Simulation summary

Calculations on Be3CdTe4 (space group Cm) with GGA-PBEsol yield a compression modulus of 53 GPa.

Calculations on HfV (space group P-6m2) with PET-OMat-S (machine-learned potential) yield a compression modulus of 111 GPa.

With PBE+D3(BJ), we obtain for SnVSe4 (space group P-3m1) a compression modulus of 42 GPa.

Calculations on Ni4Pt4GeSi7 (space group Pm) with SevenNet-0 (machine-learned potential) yield a compression modulus of 163 GPa.

With MACE-MPA-0 (machine-learned potential), we obtain for HgCdSeTe (space group P3m1) a compression modulus of 37 GPa.

Calculations on Fe6CuNi (space group P4/mmm) with EAM (force field) yield a compression modulus of 158 GPa.

Calculations on ordered CoGe0.25Si0.75 (space group Pm) with PET-OMat-S (machine-learned potential) yield a compression modulus of 175 GPa.

Calculations on GeSi7C8 (space group P3m1) with PET-OMat-S (machine-learned potential) yield a compression modulus of 203 GPa.

With MACE-MPA-0 (machine-learned potential), we obtain for MnNiY2O6 (space group P-6m2) a compression modulus of 140 GPa.

Calculations on Mg3Cd2S3Se2 (space group R3m) with PET-OMAD-S (machine-learned potential) yield a compression modulus of 53 GPa.

Calculations on Cs2Ge2Cl3Br3 (space group Cm) with LDA yield a compression modulus of 24 GPa.

With GGA-PBEsol, we obtain for CSi3 (space group P-4m2) a compression modulus of 128 GPa.

With PET-OMat-S (machine-learned potential), we obtain for Ni4PtCoMn2 (space group Pmm2) a compression modulus of 163 GPa.

With SevenNet-0 (machine-learned potential), we obtain for ordered In0.8Al0.2N (space group I4/mmm) a compression modulus of 178 GPa.

With GGA-PBEsol, we obtain for B2 SiRu a compression modulus of 270 GPa.

With PET-MAD-S 1.6 (machine-learned potential), we obtain for ordered Sc0.5In0.5N (space group P-3m1) a compression modulus of 195 GPa.